formula  space group  case  method  result
Zr<sub>2</sub>CN  C2/m  -0.8% strain applied along the [010] axis  MACE-MPA-0 (machine-learned potential)  energy relative to the unstrained cell 1.011 meV/atom; uniaxial stress, positive in tension -3.175 GPa
Ge<sub>2</sub>SiP<sub>3</sub>  -  two-dimensional structure, +4.5% equibiaxial in-plane strain  DFT (PBE)  energy relative to the unstrained cell 36.47 meV/atom; mean in-plane stress, positive in tension 3.760 N/m